Computed values

## KCoGe2O6 (space group C2/c)
PBE+U results
net magnetic moment μ: 0.00 μ_B/atom

## orthorhombic NbMoO5 (space group No. 38), -1.5% biaxial strain in the (001) plane
DFT-PBEsol results
remark: doubtful
net magnetic moment μ: 0.04 μ_B/atom

## tetragonal Li2FeOF3 (space group No. 76)
DFT (r2SCAN) results
net magnetic moment μ: 0.00 μ_B/atom

## monoclinic Mn5Pt2Pd3 (space group No. 10), +3.6% biaxial strain in the (010) plane
DFT-PBEsol results
net magnetic moment μ: 2.21 μ_B/atom